Computed values

PBEsol predicts that SrCaGe2Se4 (space group P2/m) has a computed E_gap of 1.28 eV.
AK13 gives Be2Zn3CdSe2S2Te2 (space group P1) a computed E_gap of 2.71 eV.
HSE06 predicts that MnZnSn2O6 (space group R3) has a computed E_gap of 2.01 eV.
r2SCAN-L gives SnSi3CGe3 (space group R3m) a computed E_gap of 0.00 eV.